Computed values

Formula & Functional & Remark & Result \\
\hline
tetragonal Hf5Te4 (100)/M-GdNbO4 (010) contact & r2SCAN+rVV10 with HSE06 band edges & this method failed a lab check: a barrier's change between two metals on one substrate; 4f levels left out & electron barrier height 0.45 eV; hole barrier height 4.74 eV \\
CuAu(101) on SnO2(110) (rutile structure) & r2SCAN+rVV10 with HSE06 band edges & - & electron barrier height -0.05 eV \\